We ran PBEsol on B2 PdAl [Pm-3m] (+2.4% biaxial strain in the (001) plane, other dimensions held) (remark: without LO-TO splitting) and found that its highest-frequency Γ mode without LO–TO splitting is 209 cm^-1.
We ran HSE06 on the Sc-Zr-Ga compound Sc2ZrGa [P4/mmm] and found that its minimum optical phonon frequency ω_min at the Γ point (imaginary modes negative) is 118.8 cm^-1.